Calculated properties

[r²SCAN+rVV10] bare ZrO2(-111) in the monoclinic phase, reaction TiCl4 → TiCl3* + Cl* (dissociative adsorption), calculated in a cell of 1.33 square nanometers: product bond length r(Ti–O) for the newly formed bond = 1.78 Å, product bond length r(Cl–Zr) for the newly formed bond = 2.92 Å
[rev-vdW-DF2] transition state for P diffusion into Mo(110), P coverage 1.8 × 10¹⁴ cm⁻², lowest-energy adsorption site ↔ lowest-energy subsurface site no deeper than 2.15 Å (remark: the saddle leads to a state with a displaced host atom): lower of the two P vibrational frequencies perpendicular to the path (host atoms fixed) = 427 cm^-1, higher frequency of the two P modes orthogonal to the reaction coordinate in a rigid host = 474 cm^-1
[RPBE//rev-vdW-DF2] reaction H2* → 2 H* on CH3-precovered (8.9 nm⁻²), Al/Rh-terminated RhAl(110), 1.01 nm² of surface per periodic cell (remark: not checked against measurements): ΔrE for separately adsorbed species = 0.04 eV
[r²SCAN on r²SCAN+rVV10 geometries] anatase TiO2(001) hydroxylated to 4.7 terminal OH groups/nm², C atom (in C8H26N4Zr; bonded to 3 H and N; one of 8 alike) of reacted Zr(NMe2)4 (turned into C8H26N4Zr (with H2 from the slab, on O)), surface coverage 0.78 nm⁻² (remark: the real surface's full reconstruction is left out; other products may be lower): ground-state q_Bader(C) = 0.28 e, Bader charge on core-ionised C, counting the hole's positive charge = -0.79 e, number of electrons gained by the adsorbate on core-hole formation from Bader analysis, which overestimates the charge transfer = 0.10, range of initial-state C 1s core-level shifts among like atoms (max − min) = 0.54 eV